Task: estimate the harmonic transition-state theory on r²SCAN+rVV10//rev-vdW-DF2 result for the reaction Ru(acac)2(CO)₂* → Ru(acac)2(CO)* + CO* on Ru(0001) precovered with 23.9 B per nm² (1.59 nm² cell, acac: acetylacetonate) (remark: the same calculation in rev-vdW-DF2 missed its lab check on clean surfaces' barriers; the barrier may be too high, as the path starts above the reactants' lowest state; the saddle has no imaginary mode on a rigid slab; the surface itself rearranges; the search may have missed a lower arrangement of the layer; may be too fast, as any rise to the separated fragments isn't counted).
Answer: log10 of the reactive uptake coefficient per gas-surface collision at T = 300 °C -0.4